Calculated properties

LuCoTl$_{2}$ (space group Pmma, no. 51) (double counting: fixed, bands: r2scan, kelvin: 600) was studied in r2SCAN+DMFT at 600 K with a fixed double counting, paramagnetic, where its paramagnet's gap by DMFT equals 0.0 eV, its paramagnet's largest lasting local moment along one axis by DMFT equals 0.70 μB and its largest instantaneous local moment along one axis by DMFT equals 1.54 μB.

Within r2SCAN+rVV10, Ag2NbO3 (space group R-3) is found to have an energy of formation of -1.75 eV per atom.